{"compound": "Co4Pd3Ni3", "space_group": "P3m1", "system": "+2% uniaxial strain along [11-20]", "method": "hybrid DFT (HSE06)", "density of states within about 0.2 eV of the Fermi level [states/eV per atom]": 0.298, "spin polarisation near the Fermi level [%]": -24.35, "largest spin moment on one atom [μB]": 2.279}
{"compound": "ScTe2", "space_group": "Immm", "system": "ε = +1.5% along [010], all other strain components zero", "method": "DFT (r2SCAN)", "density of states within about 0.2 eV of the Fermi level [states/eV per atom]": 0.313, "uniaxial stress, positive in tension [GPa]": 1.628}
{"compound": "Mn2CoS2O4", "space_group": "Cm", "system": "+1.6% uniaxial strain along [010]", "method": "hybrid DFT (HSE06)", "density of states within about 0.2 eV of the Fermi level [states/eV per atom]": 0.195, "spin polarisation near the Fermi level [%]": 26.22, "largest spin moment on one atom [μB]": 2.943}
{"compound": "SnCoIrCu", "space_group": "F-43m", "method": "SOGGA", "density of states within about 0.2 eV of the Fermi level [states/eV per atom]": 0.607, "mean Fermi velocity [10⁵ m/s]": 3.646}
{"compound": "Fe2Sr2OSe2F2", "space_group": "I4/mmm", "system": "FM state", "method": "DFT (LDA)", "density of states within about 0.2 eV of the Fermi level [states/eV per atom]": 0.572, "spin polarisation near the Fermi level [%]": -40.82, "largest spin moment on one atom [μB]": 3.216}
{"compound": "Co3Pt3Cu", "space_group": "Cm", "method": "hybrid DFT (HSE06)", "remark": "doubtful: the run may have ended in a false, metastable or unconverged electronic or spin state", "density of states within about 0.2 eV of the Fermi level [states/eV per atom]": 0.304, "spin polarisation near the Fermi level [%]": -19.80, "largest spin moment on one atom [μB]": 2.281}
{"compound": "Cu2PbSe2Te", "space_group": "Imm2", "method": "r²SCAN+rVV10", "density of states within about 0.2 eV of the Fermi level [states/eV per atom]": 0.563}
{"compound": "Pd4Co2Fe3Mn", "space_group": "Pmm2", "method": "DFT (r2SCAN)", "density of states within about 0.2 eV of the Fermi level [states/eV per atom]": 0.697, "spin polarisation near the Fermi level [%]": -62.28, "largest spin moment on one atom [μB]": 3.683}
{"compound": "PtCoTi6", "space_group": "I4/mmm", "method": "AM05", "density of states within about 0.2 eV of the Fermi level [states/eV per atom]": 1.200}
{"compound": "TaTi2C", "space_group": "P6_3/mmc", "system": "at a pressure of 15 GPa", "method": "DFT (r2SCAN)", "density of states within about 0.2 eV of the Fermi level [states/eV per atom]": 0.786}
{"compound": "Sc3GaO", "space_group": "Pm-3m", "method": "hybrid DFT (HSE06)", "density of states within about 0.2 eV of the Fermi level [states/eV per atom]": 0.479}
{"compound": "Ni2Cu2PtFe2", "space_group": "C2/m", "method": "TM", "density of states within about 0.2 eV of the Fermi level [states/eV per atom]": 0.791, "spin polarisation near the Fermi level [%]": -58.43, "largest spin moment on one atom [μB]": 2.860}
{"compound": "AgSb2PSe2", "space_group": "I-4m2", "system": "using the AgIn2PSe2 cell parameters", "method": "DFT (PBEsol)", "density of states within about 0.2 eV of the Fermi level [states/eV per atom]": 0.463}
{"compound": "Fe3N2", "space_group": "R-3c", "system": "spins 120° order", "method": "DFT (LDA)", "density of states within about 0.2 eV of the Fermi level [states/eV per atom]": 1.181, "largest spin moment on one atom [μB]": 0.000}
{"compound": "Ti3HfC3Si", "space_group": "R3m", "system": "ε = +1% along [0001], all other strain components zero", "method": "DFT (PBEsol)", "density of states within about 0.2 eV of the Fermi level [states/eV per atom]": 0.302, "energy relative to the unstrained cell [meV/atom]": 1.348, "uniaxial stress, positive in tension [GPa]": 3.473}
{"compound": "PdIrHf", "space_group": "Cmcm", "method": "hybrid DFT (HSE06)", "density of states within about 0.2 eV of the Fermi level [states/eV per atom]": 0.406}
{"compound": "RuCr", "space_group": "Pm-3m", "method": "BEEF-vdW", "density of states within about 0.2 eV of the Fermi level [states/eV per atom]": 1.576, "mean Fermi velocity [10⁵ m/s]": 2.585, "spin polarisation near the Fermi level [%]": 82.54, "shear modulus (Hill average) [GPa]": 53.86, "Young's modulus (Hill average) [GPa]": 149.1, "elastic constant C11 [GPa]": 229.6}
{"compound": "SrAu4As2", "space_group": "R-3m", "method": "DFT (PBEsol)", "density of states within about 0.2 eV of the Fermi level [states/eV per atom]": 0.230}
{"compound": "RhZnSi2", "space_group": "P4/nmm", "system": "+4.5% [010] uniaxial strain", "method": "hybrid DFT (HSE06)", "density of states within about 0.2 eV of the Fermi level [states/eV per atom]": 0.246, "uniaxial stress, positive in tension [GPa]": 2.769}
{"compound": "Ga3Pd2", "space_group": "P6_3/mmc", "system": "using the Pd2Sn3 cell parameters", "method": "hybrid DFT (HSE06)", "remark": "doubtful", "density of states within about 0.2 eV of the Fermi level [states/eV per atom]": 0.415}
{"compound": "Ca4Ni4Cd", "space_group": "C2/m", "system": "on the lattice of Ca4Ni4Ga", "method": "r²SCAN+rVV10", "density of states within about 0.2 eV of the Fermi level [states/eV per atom]": 0.470}
{"compound": "VNb3C2N2", "space_group": "P3m1", "method": "DFT (LDA)", "density of states within about 0.2 eV of the Fermi level [states/eV per atom]": 0.604}
{"compound": "HfMoN2", "space_group": "P-6m2", "system": "at 12 GPa", "method": "DFT (LDA)", "density of states within about 0.2 eV of the Fermi level [states/eV per atom]": 0.357}
{"compound": "IrCo2TiSi5", "space_group": "P3m1", "system": "(0001) in-plane biaxial strain of -0.5%", "method": "DFT (r2SCAN)", "density of states within about 0.2 eV of the Fermi level [states/eV per atom]": 0.492, "energy relative to the unstrained cell [meV/atom]": 0.705, "mean in-plane stress, positive in tension [GPa]": -1.213}